r²SCAN+rVV10 gives one adsorbed W atom on an Pt(100) substrate (remark: this method missed its lab check on metal adatoms; a lower site may have been missed; one such structure, met by chance) an E_ad from the free atom, after surface incorporation or rearrangement of -8.908 eV.

r²SCAN+rVV10 predicts that a single Co adatom on the Ta_0.75Sb_0.25 top layer of Ta(110) (remark: this method missed its lab check on metal adatoms; functionals disagree on its spin; the added element's arrangement is assumed; one such structure, met by chance) has an E_ad from the free atom, after surface incorporation or rearrangement of -5.435 eV.

r²SCAN+rVV10 predicts that one adsorbed W atom on an Mo(211) substrate (remark: this method missed its lab check on metal adatoms; the slab's magnetism may be an artefact; one such structure, met by chance) has an E_ad from the free atom, after surface incorporation or rearrangement of -7.213 eV.

r²SCAN+rVV10 predicts that one adsorbed Ir atom on an Zn(0001) substrate (remark: this method missed its lab check on metal adatoms; one such structure, met by chance) has an E_ad from the free atom, after surface incorporation or rearrangement of -7.592 eV.

r²SCAN+rVV10 predicts that the isolated Ir adatom on Au(111) at an A step (square microfacet) (remark: this method missed its lab check on metal adatoms; one such structure, met by chance) has an E_ad from the free atom, after surface incorporation or rearrangement of -5.984 eV.

r²SCAN+rVV10 predicts that a single W adatom on two layers of pseudomorphic Zn on Cu(111) (remark: this method missed its lab check on metal adatoms; probably depends on the cell's size; functionals disagree on its spin; the added element's arrangement is assumed; one such structure, met by chance) has an E_ad from the free atom, after surface incorporation or rearrangement of -2.948 eV.

r²SCAN+rVV10 gives an adsorbed Ni monomer at a type-B step (triangular microfacet) on Mg(0001) (remark: this method missed its lab check on metal adatoms; one such structure, met by chance) an E_ad from the free atom, after surface incorporation or rearrangement of -4.388 eV.

r²SCAN+rVV10 gives a lone C ad-atom directly on GaAs(110), with no layer in between (remark: not checked against measurements; one such structure, met by chance) an E_ad from the free atom, after surface incorporation or rearrangement of -4.590 eV.

r²SCAN+rVV10 gives a lone C ad-atom directly on InAs(110), with no layer in between (remark: not checked against measurements; a lower site may have been missed; one such structure, met by chance) an E_ad from the free atom, after surface incorporation or rearrangement of -4.183 eV.

r²SCAN+rVV10 predicts that the isolated Hf adatom on Ag(111) at an A step (square microfacet) (remark: this method missed its lab check on metal adatoms; one such structure, met by chance) has an E_ad from the free atom, after surface incorporation or rearrangement of -5.018 eV.

r²SCAN+rVV10 predicts that a single Ru adatom on Ir(111) with a quarter monolayer of O (remark: this method missed its lab check on metal adatoms; a lower site may have been missed; the added element's arrangement is assumed; one such structure, met by chance) has an E_ad from the free atom, after surface incorporation or rearrangement of -5.907 eV.